Computed values

compound & space group & case & experimental value & method & result \\
\hline
Mg2SnGeN4 & I-4 & interstitial H & - & r2SCAN meta-GGA & volume that one added H atom takes up 8.9 Å³; change of the cell's net moment with one H atom added 0.00 μB \\
Al4Mg3As6S8Cl2 & P-3m1 & - & - & r2SCAN+rVV10 & bulk modulus 33 GPa \\
ZnPo & F-43m & - & density 7.2 g/cm³ (sphalerite) & r2SCAN+rVV10 & density 7.33 g/cm³; energy above competing phases -260 meV/atom; cohesive energy 2.34 eV/atom \\
CsGaSe2-mC64 & C2/c & - & - & the study of doping limits (r2SCAN, against HSE06's band edges) & p-type doping limit above the valence-band top -0.12 eV; n-type doping limit below the conduction-band bottom 0.05 eV \\
Hf3Si2As4 & Pmmn & - & - & r2SCAN meta-GGA & energy of formation -0.8 eV per atom \\
beryllium nickel aluminum oxide BeNiAl4O8 & Cmc2_1 & - & - & r2SCAN+U & bulk modulus 231 GPa \\
sodium tin phosphide NaSnP & Pnma & - & - & r2SCAN+rVV10 & density 3.85 g/cm³; energy above competing phases 114 meV/atom; cohesive energy 3.00 eV/atom \\
CaCo3Ti4O12 & Im-3 & - & - & r2SCAN+U & density 4.82 g/cm³; energy above competing phases 34 meV/atom \\